First-principles data

Y-Pd-Zn compound YPdZn in Pnma, (112) face by r2SCAN+rVV10 => surface energy 1.49 J/m²
lutetium gallium oxide LuGaO3 in P63cm, (21-30) face by DFT (r2SCAN) => surface energy 1.17 J/m²